First-principles data

Calculations on a neutral H interstitial in MoCr4Pt in F-43m (24-atom cell, from the pure elements) with DFT-PBEsol yield an energy of formation of 0.29 eV.